First-principles data

| formula | space group | functional | remark | lattice constant a [Å] |
|---|---|---|---|---|
| K₂HgCl₄ | No. 12 | DFT-PBEsol | doubtful | 13.98 |